Simulation summary

r2SCAN+rVV10 gives the reaction HfCl4 → HfCl3* + Cl* at a full inhibitor layer of trimethylamine (bound by NMe3 → C3H8N* + ½ H2; 3.2 per nm²), less one molecule per cell, on bare Ru(0001) (1.57 nm² cell) a Hf–Cl distance of the forming or breaking bond in the activated complex of 3.01 angstrom, a Hf–Ru distance of the forming or breaking bond in the activated complex of 2.60 angstrom and a Cl–Ru distance of the forming or breaking bond in the activated complex of 2.59 angstrom. r2SCAN+rVV10 gives the reaction HfCl4 → HfCl3* + Cl* at a full inhibitor layer of 1,3-dimethylimidazol-2-ylidene (bound by IMe → C5H7N2* + ½ H2; 3.4 per nm²), less one molecule per cell, on bare Cu(111) (1.48 nm² cell) (remark: the inhibitors move aside, over an unknown barrier) a Hf–Cl distance of the forming or breaking bond in the activated complex of 3.58 angstrom, a Hf–Cu distance of the forming or breaking bond in the activated complex of 2.63 angstrom and a Cl–Cu distance of the forming or breaking bond in the activated complex of 2.84 angstrom. r2SCAN+rVV10 predicts that the reaction HfCpCl3 → Hf(C5H5)Cl2* + Cl* (HfCpCl3 = trichloro(cyclopentadienyl)hafnium) at a full inhibitor layer of acetic acid (bound by AcOH → C2H3O2* + ½ H2; 7.4 per nm²), less one molecule per cell, on bare W(110) (1.48 nm² cell) (remark: its electronic state is in doubt; the inhibitors move aside, over an unknown barrier) has a Hf–Cl distance of the forming or breaking bond in the activated complex of 3.46 angstrom and a Cl–W distance of the forming or breaking bond in the activated complex of 2.45 angstrom.